Computed values

| Formula | Case | Method | Remark | Initial-state oxygen 1s core-electron binding energy minus its mean value in the film without defects [eV] | Initial-state O 1s core-level binding energy shift relative to the same atom in the defect-free structure [eV] |
|---|---|---|---|---|---|
| amorphous InGaZnO4 (cooled at 270 K/ps) | O atom (bonded to 3 In and 1 Ga; 2.88 Å from the defect) at an O vacancy (charge +2; the missing O was bonded to 1 In, 1 Ga and 1 Zn; nearest metals In at 1.9 Å, Zn at 2.0 Å, Ga at 2.5 Å, Ga at 3.1 Å and Ga at 3.3 Å) | DFT (r2SCAN) | not checked against measurements; a learned potential made the glass; without the cell's charged background, about 0.2 eV higher per unit of positive charge; with the core hole its sign may differ | 0.36 | 0.40 |